Q: What does r2SCAN give for monoclinic Sc₆O₅ (C2/m)?
A: The heat of formation is -2.9 eV per atom.

Q: What does optB88-vdW give for orthorhombic LaPdSn₂ (Cmcm) (remark: doubtful: it includes the strain energy of another functional's geometry)?
A: The heat of formation is -0.6 eV per atom.

Q: What does SOGGA give for rhombohedral ordered PbSe₀.₅Te₀.₅ (R3m)?
A: The heat of formation is -0.4 eV per atom.

Task: estimate the PBEsol result for orthorhombic Cs₂AsPS₆ (Imm2).
Answer: heat of formation -0.6 eV per atom

Q: What does PBEsol give for monoclinic Cu₂HgSnSeS₃ (Cm)?
A: The heat of formation is -0.3 eV per atom.

Q: What does SG4 give for monoclinic ordered WAl₀.₅Ga₀.₅Se₄ (Cm)?
A: The heat of formation is -0.4 eV per atom.

Task: estimate the r2SCAN result for monoclinic Y₈ZnAl₂ (C2/m).
Answer: heat of formation -0.2 eV per atom

Task: estimate the vdW-DF2 result for Sc3Cu7Zn2 (R-3m) (remark: doubtful: it includes the strain energy of another functional's geometry).
Answer: heat of formation -0.2 eV per atom

Q: What does r²SCAN+rVV10 give for orthorhombic Ti₃Nb₃Ge₄ (Amm2) (remark: doubtful: it includes the strain energy of another functional's geometry)?
A: The heat of formation is -0.7 eV per atom.

Task: estimate the r²SCAN+rVV10 result for tetragonal NiHfAs₂ (P4/nmm).
Answer: heat of formation -0.7 eV per atom

Task: estimate the r2SCAN result for orthorhombic SrCd₂ (Imma).
Answer: heat of formation -0.4 eV per atom

Task: estimate the PBEsol result for cubic Cs₂ThI₆ (Fm-3m).
Answer: heat of formation -1.6 eV per atom

Task: estimate the vdW-DF result for monoclinic LaY₂Ga₃N₆ (C2) (remark: doubtful: it includes the strain energy of another functional's geometry).
Answer: heat of formation -1.1 eV per atom

Task: estimate the MACE-MPA-0+D3(BJ) (machine-learned potential) result for monoclinic In₄AlGaTe₂Se₄ (Cm).
Answer: heat of formation -0.4 eV per atom

Task: estimate the MACE-MPA-0 (machine-learned potential) result for tetragonal Nb₂FeB₂ (P4/mbm).
Answer: heat of formation -0.6 eV per atom

Q: What does HSE06 give for hexagonal Sc₄InSnC₂ (P-6m2) (remark: doubtful: it includes the strain energy of another functional's geometry)?
A: The heat of formation is -0.8 eV per atom.